DFT results

[GGA-PBE] Ni2PtMn (Pmm2), ε_biax = -0.8% in the (010) plane: lattice parameter a = 3.651 Å, b-axis length = 3.771 Å, unit-cell edge length c = 7.326 Å, calculated density = 12.10 g/cc, nearest-neighbor distance averaged over all atoms = 2.535 Å, min. Pt–1NN distance = 2.579 Å
[GGA-PBEsol] BiRu2AsO6 (R3), -1% biaxial strain in the (0001) plane: calculated band gap = 0.00 eV
[GGA-PBE] CoAgCaAs2 (I-4m2), (001)-plane biaxial strain: -1.5%, cell clamped out of plane: near-Fermi-level density of states (DOS, window half-width ≈ 0.4 eV) = 0.669 states/eV per atom, maximum atom-resolved spin moment = 1.200 μB, strain energy = 4.294 meV per atom, average in-plane stress (tensile positive) = -2.492 GPa
[r²SCAN+SOC] CrB-type IrTh: near-Fermi-level density of states (DOS, window half-width ≈ 0.2 eV) = 0.574 states/eV per atom, average Fermi velocity = 5.953 10⁵ m/s